First-principles data

Sr4BiBr5 (space group C2/m), (100) surface, 9.2 Å film by DFT-LDA → conduction band minimum below the vacuum level 2.42 eV
PdGeS$_3$, substitutional iron impurity at the palladium site (Fe$_{Pd}$) in a sheet, substituted fraction x = 1/4 by MGGAC (remark: doubtful) → conduction band minimum below the vacuum level 5.08 eV
Ga3AlN4 (space group Cm), (010) surface, 7.9 Å film by r²SCAN+D3(BJ) → conduction band minimum below the vacuum level 3.62 eV
K$_2$NiO$_2$, (110)-oriented film, ≈11 Å thick, Ni → Mn substitution at the outermost Ni sites by r2SCAN meta-GGA → conduction band minimum below the vacuum level 2.60 eV
(001)-oriented KAl$_2$NbO$_6$ surface (space group C2/c), 11.3 Å thick film by HSE06 hybrid DFT → conduction band minimum below the vacuum level 2.94 eV
Hf$_3$Zr$_2$S$_2$Se$_8$ (space group Cm), two-dimensional (2D) nanosheet, 1 layer thick by rVV10 → conduction band minimum below the vacuum level 5.17 eV
ordered Sn$_{0.5}$Ge$_{0.5}$Te (space group Pmc2$_1$), two-dimensional (2D) nanosheet, 3-layer by rVV10 (remark: doubtful) → conduction band minimum below the vacuum level 3.55 eV
TlCuS (space group P4/nmm), two-dimensional (2D) nanosheet, 2-layer by DFT-LDA → conduction band minimum below the vacuum level 3.19 eV
(100)-oriented MgTiO$_3$ surface (space group P$\bar{1}$), 10.0 Å thick film by sX-LDA → conduction band minimum below the vacuum level 1.72 eV
ScSb$_3$Se$_4$Te$_2$ (space group Pm), two-dimensional (2D) nanosheet, 1 layer thick by MVS (remark: doubtful) → conduction band minimum below the vacuum level 3.55 eV
(10$\bar{1}$0)-oriented AlSiO$_3$ surface (space group P$\bar{3}$1m), 4.1 Å thick film by vdW-DF3-opt2 → conduction band minimum below the vacuum level 2.98 eV
GeO$_2$, (001)-oriented film, film thickness ~10 Å by HSE06 hybrid DFT → conduction band minimum below the vacuum level 5.29 eV
PdN2O6, neutral N vacancy in a sheet, 36-atom cell by PBEsol+SOC (remark: doubtful) → conduction band minimum below the vacuum level 5.85 eV
(010)-oriented LaCrSe$_3$ surface (space group Pnma), 7.9 Å thick film by HSE06 hybrid DFT → conduction band minimum below the vacuum level 4.32 eV
(11$\bar{2}$0)-oriented ordered AlP$_{0.25}$As$_{0.75}$ surface (space group P3m1), 6.0 Å thick film by r2SCAN meta-GGA → conduction band minimum below the vacuum level 4.35 eV
CaAlSiN3 (space group P21), (100) surface, 9.8 Å film by r²SCAN+D3(BJ) → conduction band minimum below the vacuum level 1.06 eV
(001)-oriented KAsF$_6$ surface (space group C2/m), 16.8 Å thick film by DFT-LDA → conduction band minimum below the vacuum level 4.31 eV
(100)-oriented AcHO$_2$ surface (space group P2$_1$/m), 4.3 Å thick film by DFT-LDA → conduction band minimum below the vacuum level 1.86 eV
(010)-oriented AgAlS$_2$ surface (space group Pna2$_1$), 11.8 Å thick film by DFT-LDA → conduction band minimum below the vacuum level 4.29 eV
(110)-oriented SrScAgSeTe$_2$ surface (space group Cmcm), 8.1 Å thick film by DFT (PBEsol) → conduction band minimum below the vacuum level 3.70 eV
(100)-oriented Cs$_2$RbMnO$_4$ surface (space group Imm2), 6.3 Å thick film by HSE06 hybrid DFT → conduction band minimum below the vacuum level 1.51 eV
(001)-oriented K$_2$PuCl$_6$ surface (space group C2/m), 12.0 Å thick film by r2SCAN meta-GGA (remark: doubtful: the cells may differ in a second way, such as a distortion that only some of them made, so their differences needn't come from the stated change) → conduction band minimum below the vacuum level 5.35 eV
(11$\bar{2}$0)-oriented Ca$_3$SeC$_3$ surface (space group P$\bar{6}$m2), 6.1 Å thick film by r²SCAN+D3(BJ)-ATM → conduction band minimum below the vacuum level 2.68 eV
(010)-oriented InAl$_2$P$_3$ surface (space group Cc), 5.9 Å thick film by r2SCAN meta-GGA → conduction band minimum below the vacuum level 4.66 eV